Zr2AuAg in P4/mmm was studied in DFT-r2SCAN, where its N(E) within ~0.2 eV of E_F equals 1.089 states/eV per atom, its Fermi velocity averaged over the Fermi surface equals 4.539 10⁵ m/s, its unscreened plasma energy averaged over polarisation directions equals 6.564 eV, its Drude plasma frequency for light polarized in the basal plane equals 6.904 eV, its ħω_p,c equals 5.826 eV and its directionally averaged resistivity–mean free path product equals 6.632 10⁻¹⁶ Ω m².
TaWVC3 in R3 was studied in DFT-HSE06, where its N(E) within ~0.2 eV of E_F equals 0.600 states/eV per atom.